Calculated properties

Crystal & Space group & Case & Theory & E$_{surf}$ [J m-2] \\
\hline
Sc5Pd2Ga5 & Immm & (103) surface & r²SCAN & 1.40 \\